First-principles data

Q: What does r2SCAN+U fit to orders give for rhombohedral Cr1 O3 V1 (R$\bar{3}$) (transition: Néel)?
A: The Weiss constant from a fit to ordered spin states is -53 K, the magnon bandwidth W from a fit to the energies of magnetic configurations is 58 meV and the magnon velocity from energy mapping is 7.2 km/s.

Task: estimate the r2SCAN+U fit to orders result for KMn3O6 (Cm) (transition: Néel).
Answer: Weiss constant from a fit to ordered spin states 36 K, magnon bandwidth W from a fit to the energies of magnetic configurations 29 meV and magnon velocity from energy mapping 2.4 km/s

Task: estimate the r2SCAN+U fit to orders result for orthorhombic Cr1 F4 Rb2 (Cmce) (transition: Curie).
Answer: Weiss constant from a fit to ordered spin states 124 K and magnon bandwidth W from a fit to the energies of magnetic configurations 32 meV

Task: estimate the r2SCAN+U fit to orders result for rhombohedral Fe2 O4 Rb1 Tl1 (R$\bar{3}$) (transition: Néel).
Answer: Weiss constant from a fit to ordered spin states -1353 K, magnon bandwidth W from a fit to the energies of magnetic configurations 132 meV and magnon velocity from energy mapping 44.9 km/s